Calculated properties

DFT (PBEsol) gives copper at the rhodium position (Cu_Rh) in HfRhCoIn (I-4m2) (1 in 8) a unit-cell edge length a of 4.446 Å, a lattice constant c of 6.307 Å, an average bond length at the dopant site (8 nearest neighbors) of 2.701 Å and a change in average atomic volume of -0.404 %.
HISS gives Ta5Pd (110) (P4/mmm) (9.3 Å film) a calculated VBM–CBM gap of 0.0 eV.
vdW-DF predicts that AlGeO3 (10-10) (P-31m) (8.4 Å film) (remark: doubtful: it includes the strain energy of another functional's geometry) has a surface formation energy of 1.4 J/m2.
BEEF-vdW gives SnGeAs4Te8 (C2/m) an electron effective mass of 0.07 m0.
HISS+SOC gives a neutral native tellurium interstitial (Te_i) in Hg2Zn3Se2Te3 (Cm) (30-atom cell) a calculated max. energy gap near E_F of 1.239 eV and a calculated HOMO-LUMO energy gap ΔE_HL of 1.239 eV.
TASK gives Sr2MgS3 (10-10) (P-3m1) (14.0 Å film) a calculated VBM–CBM gap of 3.3 eV.
DFT (PBEsol) predicts that lithium at the silver position (Li_Ag) in TbAgCu4 (F-43m) (1 in 4) has a unit-cell edge length a of 7.027 Å, an average bond length at the dopant site (16 nearest neighbors) of 2.940 Å and a change in average atomic volume of 0.065 %.
MS1 predicts that the (100) surface of V3Si2 (P4/mbm) (12.6 Å film) (remark: doubtful: it includes the strain energy of another functional's geometry) has a surface formation energy of 2.7 J/m2.
HSE06+D3(BJ) gives SnTiNb2S8 (C2) a calculated VBM–CBM gap of 0.0 eV.
DFT (LDA) gives the (11-20) surface of Y2Ni2Te (P-6m2) (8.0 Å film) a calculated VBM–CBM gap of 0.0 eV.
BEEF-vdW predicts that the (100) surface of Pd4CuSn (C2/m) (9.0 Å film) (remark: doubtful) has an electronic DOS in a window of about ±0.2 eV centered on the Fermi energy of 0.379 states/eV per atom.
DFT (LDA) gives a neutral native indium interstitial (In_i) in CaIn2PbCl6 (R3) (30-atom cell, from the pure elements) (remark: doubtful: it includes the strain energy of another functional's geometry) an E_f of 1.1 eV.
AM05 predicts that SnGe3STe2Se (P1) has an average volume per atom of 26 Å³/atom.
DFT (PBEsol) gives Sr2PtAl (11-20) (R3m) (10.8 Å film) a calculated VBM–CBM gap of 0.0 eV.
hybrid DFT (HSE06) predicts that Ti3Sn5O16 (C2) has a ΔH_f of -2.3 eV atom⁻¹.
DFT (PBEsol) gives a neutral Sc-on-Ir antisite in ScIrBi (F-43m) (24-atom cell) an electronic DOS in a window of about ±0.4 eV centered on the Fermi energy of 0.724 states/eV per atom.
B1WC gives a neutral S-on-Sn antisite (site 1 of 2) in Sn2WMoS8 (P3m1) (36-atom cell) a calculated max. energy gap near E_F of 0.521 eV and a calculated HOMO-LUMO energy gap ΔE_HL of 0.521 eV.
DFT (PBEsol) gives CrTaF6 (P4/mmm) an electronic DOS in a window of about ±0.4 eV centered on the Fermi energy of 0.420 states/eV per atom, a spin polarization P close to the Fermi level of -8.76 % and a maximum atom-resolved spin moment of 3.252 μ_B.
DD-r2SCANH predicts that arsenic at the sulfur position (As_S) in Rb2Cu2STe (Amm2) (1 in 6) has a calculated HOMO-LUMO energy gap ΔE_HL of 2.179 eV, a net spin magnetic moment per cell of 1 μ_B and a maximum atom-resolved spin moment of 0.327 μ_B.
hybrid DFT (HSE06) gives WTiO4 (110) (I4_1md) (9.5 Å film) (remark: doubtful: it includes the strain energy of another functional's geometry) a surface formation energy of 0.7 J/m2.
r2SCAN+SOC gives RuPtP (110) (F-43m) (11.8 Å film) (remark: doubtful) an electronic DOS in a window of about ±0.2 eV centered on the Fermi energy of 0.500 states/eV per atom.
hybrid DFT (HSE06) predicts that chlorine at the selenium position (Cl_Se) (next to 1 Be) in MgBeSe2 (Cm) (1 in 24) has a calculated max. energy gap near E_F of 2.096 eV, a calculated HOMO-LUMO energy gap ΔE_HL of 1.305 eV, a net spin magnetic moment per cell of 1 μ_B and a maximum atom-resolved spin moment of 0.183 μ_B.
DFT (r2SCAN) predicts that Cu6Al (0001) (R-3m) (14.3 Å film) has an electronic DOS in a window of about ±0.2 eV centered on the Fermi energy of 0.330 states/eV per atom.
optB86b-vdW gives YS2 (001) (P2_1/c) (3.9 Å film) an E_vac − E_VBM of 6.4 eV.